First-principles data

The (10-10) face of Ca2 Cu3 Zn1 (P6₃/mmc, #194) (d_slab = 13.8 Å) was studied in PBEsol, where its surface formation energy equals 0.78 J m⁻². Within SevenNet-0 (machine-learned potential), the (1 1 0) face of Al1 Cr4 Nb5 (P4/mmm, #123) (d_slab = 8.8 Å) is found to have a surface formation energy of 2.58 J m⁻².